DFT results

Task: estimate the r2SCAN result for an O atom (bonded to 2 In and 1 Ga at 1.83 to 2.17 Å) in a-InGaZnO4 obtained at a quenching rate of 270 K ps⁻¹ (quenched, defect-free, sample ID 8) (remark: such values missed their lab check; a learned potential made the glass).
Answer: ¹⁷O quadrupole coupling constant (C_Q) 5.10 MHz and asymmetry η_Q of the quadrupole coupling tensor 0.39